Within r2SCAN, lithium silver chloride (LiAg3Cl4) in P-43m, #215 (biaxial ε_∥ = -3%, (001) plane) is found to have an atomic volume of 24.7 Å^3/atom.

Within PBEsol, Co2Ag2In3Al3 in Pm (-1.5% biaxial strain in the (001) plane) is found to have an atomic volume of 17.2 Å^3/atom.